Simulation summary

ordered Ba0.5Sr0.5F2 in #123 / PET-MAD-S 1.6 (machine-learned potential) / G_Hill 32.23 GPa / Young's modulus E in the Hill approximation 83.10 GPa / stiffness matrix element C11 106.3 GPa / stiffness matrix element C12 42.07 GPa / stiffness matrix element C13 45.28 GPa / stiffness matrix element C33 114.1 GPa
cadmium difluoride, ultrathin sheet / r2SCAN / conduction band minimum below the vacuum level 4.57 eV
TiO2(B) in C2/m, -1.5% biaxial strain in the (001) plane / PBEsol / strain energy 6.569 meV per atom / half-trace of the in-plane stress tensor (compression negative) -5.651 GPa
Sn2HfZrO6 in R3m / PBEsol / me* 0.39 m0
ordered Si0.5Sn0.5 in #186, biaxial ε∥ = +0.5%, (0001) plane / optB88-vdW / strain energy 0.633 meV per atom / half-trace of the in-plane stress tensor (compression negative) 0.664 GPa
Si3Ge3N8 in R3, +4.5% uniaxial strain along [0001] / HSE06 / theoretical minimum vertical band gap 4.074 eV
HfWO5 in #51 / LDA (remark: doubtful: it includes the strain energy of another functional's geometry) / ΔEf -2.99 eV per atom
Sc3Al2N5 in C2/m, -1.5% biaxial strain in the (100) plane / PBEsol / strain energy 7.441 meV per atom / half-trace of the in-plane stress tensor (compression negative) -7.799 GPa